[r²SCAN with a full core hole] amorphous In-Ga-Zn-O (In:Ga:Zn = 2:2:1), O atom (neighbours Ga at 1.84 Å (which has 4 O), Ga at 1.88 Å (4 O), In at 2.14 Å (6 O)), non-defective cell, melt-quench realization 8, spectrum broadened by 1 eV, photon energies calibrated using the experimental ZnO peak (remark: not checked against measurements; a learned potential made the glass): peak cross-section of the O K-edge absorption (the only peak) = 1.00 Mb